## Hf0.5Zr0.5O2:Si (Pca2₁, Si on 6.25% of cation sites), (001) film at -3% biaxial strain, one quasi-random Hf15Zr15Si2O64 cell, uniform polarization reversal through the tetragonal structure
r2SCAN+rVV10 results
remark: this method missed its lab check; real films switch at far lower fields
intrinsic coercive field for forward switching, from the steepest slope of the energy path: 24.7 MV/cm
intrinsic switching field from the maximum slope of the energy path, backward: 17.6 MV/cm

## α-Ti, Re_{Ti}
r²SCAN results
remark: the same calculation in PBEsol missed its lab check
lowest eigenvalue of the elastic dipole tensor (positive for lattice expansion): -9.5 eV
intermediate eigenvalue of the elastic dipole tensor (positive for lattice expansion): -3.9 eV
P_1 (elastic dipole principal values ordered P_1 ≥ P_2 ≥ P_3, positive for dilatation of the crystal): 4.2 eV

## gas-phase dissociative electron attachment e⁻ + Si(iPr)F2 → SiF2⁻ + iPr
ωB97M-V//ωB97X-D3(BJ) results
remark: not checked against measurements
thermochemical reaction threshold ΔE(0 K): 1.10 eV

## gaseous AlH2(NH2)
PBE0-D3(BJ) results
molecular dipole: 1.14 D
E_HOMO: -7.62 eV
computed energy difference between the LUMO and the HOMO: 6.84 eV
ZPVE: 101.8 kJ mol⁻¹
standard molar entropy S°_m(298 K): 252 J/(mol K)
harmonic ν̃ of the most intense IR band: 1934 cm-1

## trigonal IrTe2, r2SCAN structure
HSE06 results
remark: without dispersion, so weakly bound layers or chains may lie too far apart
a-axis ρ₀λ figure of merit in the constant-mean-free-path approximation: 12.0 ×10⁻¹⁶ Ω m²
ρ₀λ product along c (constant mean free path approximation): 25.1 ×10⁻¹⁶ Ω m²
ρλ (constant λ, from direction-averaged σ): 14.6 ×10⁻¹⁶ Ω m²

## homogeneous gas-phase silylation step SiH(CH3)3 + SiH4 → CH3Si(CH3)2SiH3 + H2
ωB97X-D3(BJ) results
Si–H bond distance (reacting bond, first reactant): 1.49 Å
MBO of the reacting Si–H bond in reactant 1: 0.94
atomic charge of Si in the first reactant from Hirshfeld population analysis: 0.36 e
H–Si bond length (reacting bond, second reactant): 1.48 Å
Mayer bond order of the reacting H-Si bond in the second reactant: 0.96

## the gas-phase reaction SbH2(NEt2) → SbH + HNEt2
ωB97M(2)//PBE0-D3(BJ) results
remark: not checked against measurements
molar enthalpy of reaction, Δ_rH_m, at 298 K: 72.9 kJ mol⁻¹

## wurtzite GaN with Sc on 25% of the cation sites, with the dopants filling adjacent basal planes in turn, stress-free, Ga36Sc12N48 cell, uniform polarization reversal through the layered hexagonal structure
LDA results
spontaneous polarization P_s (half the switched charge along c): 126.2 μC/cm2

## BN (space group #216), Ni_{i}, charge +2, 2 unpaired electrons, no free-carrier scattering, 1e20 defects/cm³
r2SCAN + T-matrix and Boltzmann transport results
remark: this method missed its lab check on dopants that give free carriers; the defect's scattering is probably a little low; leaves out scattering by the defect's spin or reorientation; rough, as a distortion around the defect is nearly unstable
κ_L reduction at 300 K: 70 %
increase in inverse thermal conductivity at 300 K: 2.9 m K/kW

## amorphous In-Ga-Zn oxide (In:Ga:Zn = 5:1:3), O atom (bonded to 4 In; 2.50 Å from the defect) at an O vacancy (charge +2; the missing O was bonded to 2 In and 2 Zn; nearest metals In at 2.4 Å, Zn at 2.5 Å, Zn at 2.5 Å, In at 2.7 Å and Zn at 3.0 Å)
r²SCAN results
remark: not checked against measurements; a learned potential made the glass; without the cell's charged background, about 0.2 eV higher per unit of positive charge; with the core hole its sign may differ
initial-state O 1s core-level binding energy shift relative to the O average in the defect-free film: 0.29 eV
change in the atom's initial-state O 1s binding energy on introducing the defect: 0.48 eV

## the reaction NH3* + F* → NH2* + HF* on Mo(110) precovered with 7.1 F per nm², 1.12 nm² cell
optB88-vdW//rev-vdW-DF2 results
remark: the same calculation in rev-vdW-DF2 missed its lab check on clean surfaces' barriers; the layer rearranges into a higher form than its reference, and a lower one may exist; an adsorbed state may be short-lived
activation barrier for the back reaction starting from separately adsorbed products: 0.18 eV

## gas-phase fragmentation of the Co(CO)2(NO)⁻ anion to Co(CO)(NO)⁻ and neutral CO
ωB97M-V//ωB97X-D3(BJ) results
remark: not checked against measurements; unsure, as CCSD(T) disagrees; spin-contaminated
dissociation energy at 0 K: 1.26 eV

## BaCd (space group Pm-3m), r2SCAN structure
r2SCAN + SOC + Boltzmann transport with a constant mean free path results
remark: the same calculation in r2SCAN missed its lab check
initial slope dρ_H/dB of the ordinary Hall resistivity at 295 K (negative if electron-like): 1.82 ×10⁻¹⁰ m³/C

## Al3Nb intermetallic (space group #139), Nb_{Al}, the 2b Al site, D022 structure
r²SCAN results
Ω_rel (supercell size: 256 sites): 5.8 Å³
nearest defect atom–Nb distance: 2.79 Å
Q_Bader(Nb), defect atom: 0.18 e

## diamond-cubic Ge (space group #227), F_{i}–H_{i}, at the measured lattice, charge 0, atom: F with 1 Ge at 1.90 Å, part of the defect
HSE06 ΔSCF on r2SCAN geometries results
remark: such values missed their lab check, which had only other elements; one k-point can split like atoms by about 0.3 eV
F 1s binding energy minus that of interstitial fluorine in charge state -1: 1.72 eV

## 2H-MoS2 (space group #194), Rh_{Mo}, in the growth that favours it most, with chemical potentials relative to the elements of -1.17 eV for Rh and -2.38 eV for Mo
r2SCAN+rVV10 with HSE06 band edges results
remark: a lower state may be missing; not checked against measurements
formation energy E_f of the defect with charge -2 for a Fermi level at the top of the valence band: 5.06 eV

## the gas-phase dissociative ionization e⁻ + Si(NC4H8) → Si⁺ + NC4H8 + 2 e⁻, ligand: pyrrolidino
r2SCAN-D4//ωB97X-D3(BJ) results
remark: not checked against measurements
thermochemical reaction threshold ΔE(0 K): 12.02 eV

## organosilicate glass (SiCOH) with CH3/Si = 2/3 (Si27C18O45H54 model), one H2 molecule, at one cell's bottleneck, centred 1.58 Å from the nearest atom of the undisturbed glass, closest contact H to H 2.11 Å
r2SCAN on r2SCAN+rVV10 geometries results
remark: not checked against measurements; the glass is a bond-switching model
permeation barrier (highest point on the lowest-barrier path through the glass, relative to the free gas): 0.14 eV
migration barrier from the lowest-energy site to the highest saddle point on the most favorable path through the glass: 0.16 eV

## gas-phase dissociative electron attachment e⁻ + GaCl3(NHMe2) → GaCl2(NHMe2)⁻ + Cl
ωB97M-V//ωB97X-D3(BJ) results
remark: not checked against measurements
thermochemical reaction threshold ΔE(0 K): 2.20 eV

## [In(C8H5O4)(OH)(H2O)4]⁺ dissolved in water, octahedral, singlet, ligand bound by 1 carboxyl O, protonated at carboxyl O; ligand, in any protonation state: phthalate
B3LYP-D4/C-PCM with 12 explicit outer waters results
average bond distance between In and the carboxyl O of the ligand: 2.169 Å
average In–O distance to the hydroxo ligands: 2.103 Å
mean In–O(H2O) bond length: 2.224 Å
number of H-bonds donated to outer-shell waters: 7
number of hydrogen bonds accepted from outer-sphere water molecules: 5

## amorphous InGaZnO4 bearing 6.9 OH per nm², with adsorbed W(CO)6, coverage 0.86 per nm², intact
r2SCAN+rVV10 results
remark: one small patch, and a learned potential made the glass; the surface is metastable, as it has a lower form
deformation energy of the surface: 0.15 eV
adsorbate deformation energy: 0.02 eV
interaction energy of the deformed adsorbate and surface: -0.89 eV
E_ads,nl (nonlocal dispersion part of the adsorption energy): -0.45 eV

## exchange reaction H2O2 + [Ge(OH)5]⁻ ⇌ H2O + [Ge(HO2)(OH)4]⁻ in aq. solution, ligand, in any protonation state: peroxide
ωB97M-V/C-PCM//B3LYP-D4 with no outer waters results
remark: not checked against measurements, and ωB97M-V/SMD's mean absolute error on binding constants is 8.1 log units
log K_eq at 25 °C: 2.8

## TiCl4* + AlH3* → AlH3Cl* + TiCl3* on Al3Ti(110) (Al termination)
harmonic transition-state theory on r2SCAN+rVV10//rev-vdW-DF2 results
remark: the same calculation in rev-vdW-DF2 missed its lab check on barriers
log10 of the forward rate constant in s⁻¹ at 200 °C, per site at unit coverages: 5.8
log10 of the forward rate constant in s⁻¹ at 300 °C, per site at unit coverages: 7.0
log10 of the forward rate constant in s⁻¹ at 400 °C, per site at unit coverages: 7.8

## Y-doped rutile TiO2 with 2 Y replacing Ti and 1 O vacancy per 8 formula units, lowest arrangement found, (110) film clamped to the lattice of RuO2, space group Cm
r2SCAN+rVV10 results
remark: not checked against measurements; the rutile cell is partly reconstructed; for one orientation of the dopants
Y-site ECoN: 5.8
maximum displacement of yttrium atoms from their ideal sites: 0.44 Å
maximum displacement of oxygen atoms from their ideal sites: 0.55 Å

## β-Si3N4(0001) surface with 6.0 NH2 and 6.0 NH groups per nm², surface N atom (bonded to 2 H, and to O of the adsorbate; 1.1 Å above the adsorbate-free surface's top heavy atom) beside reacted O3 (split into O2 (on Si) and H2NO (with NH2 from the slab, with no bond to the surface)), coverage 0.67 per nm²
r2SCAN ΔSCF on r2SCAN+rVV10 geometries results
remark: its lab check passed, but had no case like this; other products may be lower
initial-state contribution to the N 1s core-level shift relative to the substrate peak: 4.16 eV

## polar orthorhombic HfO2 (space group #29), Pb_{Hf}
r2SCAN with HSE06 band edges results
remark: a further charge may be stable
highest stable charge state: 0.00 e
lowest stable net charge: -2 e

## aqueous cleavage of the Si-O bond of Si(OH)2-O in the ring Si(OH)2O(Si(OH)2O)3 (a cluster model of SiO2) by HF with H3O⁺, 3 further explicit waters, etchant at 1 mol/L, its parts already together, associative path
ωB97M-V/C-PCM//B3LYP-D4 results
remark: this method missed its lab check
Gibbs free energy barrier at 25 °C (largest rise from the reactants or any preceding minimum): 52.5 kJ mol⁻¹
common logarithm of the transition-state theory (TST) rate per bond per second with 1 molar pre-associated etchant at 25 °C: 3.6

## the aqueous cleavage of the Si-N bond of Si(NH2)3-NHSiH3 (a cluster model of silicon nitride) by NH3, 3 further explicit waters, etchant at 1 mol/L, associative path
LC-ωPBE-D3(BJ)/SMD//B3LYP-D4 results
remark: this method missed its lab check
relative Gibbs energy of the pre-reactive complex (25 °C, separated reactants as zero): 21.0 kJ mol⁻¹
free energy of the Si–N bond-forming transition state TS1 relative to the isolated reactants at 25 °C: 54.4 kJ mol⁻¹
ΔG of the first intermediate (adduct) vs. separated reactants at 25 °C: 50.3 kJ mol⁻¹
ΔG of the second intermediate vs. separated reactants (adduct, 25 °C): 87.7 kJ mol⁻¹
G(TS3, Si-N breaking + H transfer) − G(separated reactants) at 25 °C: 102.3 kJ mol⁻¹
G(product complex) − G(separated reactants) at 25 °C: 16.3 kJ mol⁻¹

## clean Rh(111) surface after uptake of 1.3 H atoms/nm², 0.75 nm² cell
RPBE//r2SCAN+rVV10 results
remark: its electronic state is in doubt; r2SCAN+rVV10 missed its lab check on level shifts; r2SCAN+rVV10's magnetism here may be an artefact
electronic work function: 5.01 eV
Δφ vs. the unmodified surface: 0.02 eV

## rock-salt MgO with 1 Be for Mg in 16 formula units, (001) film clamped to the lattice of VN, space group Cm, pseudocubic axes a ≤ b
LDA results
remark: not checked against measurements
lattice parameter a: 4.045 Å
b-axis length: 4.045 Å
c: 4.212 Å
V/f.u.: 17.22 Å³
max. cell-angle deviation from 90°: 0.2 deg

## AlN(10-10) with Al-NH2 and N-H surface groups, one on each top Al and N atom, reaction N-AlEt2* + N2H4 → N-AlEt(NHNH2)* + C2H6 (co-reactant's ligand exchange; following N-H* + AlEt3 → N-AlEt2* + C2H6; the grafted Al is bonded to one N and one NH2 of the surface), 0.93 nm² cell
r2SCAN+rVV10 results
QTAIM (Bader) charge of the reacting Al atom at the transition state: 2.47 e
QTAIM (Bader) charge of the reacting C atom at the transition state: -0.46 e
QTAIM (Bader) charge of the reacting N atom at the transition state: -1.03 e
QTAIM (Bader) charge of the reacting H atom at the transition state: 0.41 e

## amorphous In2O3 (a-In2O3), In atom (bonded to 5 O; 3.91 Å from the defect) at an O vacancy holding two H (charge +2; as one H on metal and a hydroxyl; the missing O was bonded to 4 In; nearest metals In at 2.0 Å, In at 2.1 Å, In at 2.7 Å, In at 2.8 Å and In at 3.8 Å)
HSE06 on r2SCAN geometries results
remark: such values missed their lab check, which had only other elements; a learned potential made the glass
¹¹⁵In NMR quadrupolar coupling parameter C_Q: 281 MHz